We ran r2SCAN on AuBaInPt (R3m) and found that its phonon-limited resistivity at 300 K is 21.5 μΩ cm.